MnGa2O4 (space group Fd-3m)
functional: GW (G₀W₀@r2SCAN)
calculated minimum vertical gap between the valence and conduction bands: 3.48 eV
calculated band gap with SOC: 3.47 eV
quasiparticle weight at the valence band maximum: 0.75
QP renormalization factor Z_CBM: 0.84

ordered Sr0.5Ca0.5As (space group P-62m)
functional: r2SCAN+rVV10
bulk modulus: 48 GPa

TiMo7 (space group R-3m)
functional: r²SCAN
Re εr at 633 nm wavelength: -3.2
imaginary part of the dielectric constant at a wavelength of 633 nm: 31

Ag8ZnGa2 (space group C2/m)
functional: r²SCAN
ħω_p (intraband, unscreened): 7.04 eV
smallest principal Drude plasma energy ħω_p: 6.66 eV
quasi-static Q_LSPR (−ε1/ε2) at 633 nm: 1.5
solar absorptance of an opaque sample: 19 %
daylight transmittance of a 10 nm film: 29 %
spectral width of the hyperbolic regime: 0.00 eV

Ba2Pt5Ag5 (space group Pmmm)
functional: r²SCAN
maximum ρλ over the transport axes: 22.7 ×10⁻¹⁶ Ω m²

Ca2Al3Sn (space group R-3m)
functional: r²SCAN
shear modulus: 38.2 GPa
E: 93.2 GPa
Poisson's ratio ν: 0.22
volumetric mass density: 3.43 g/cm^3
hydrostatic bulk modulus: 53.8 GPa
universal anisotropy index A^U: 0.55

La3YAu4 (space group P4/mmm)
functional: r²SCAN
C11: 102 GPa
C12: 60.3 GPa
C13: 63.5 GPa
C33: 113 GPa
C44: 20.2 GPa
C66: 26.0 GPa

C9H13NO4 (space group Cc)
functional: HSE06
calculated band gap: 4.32 eV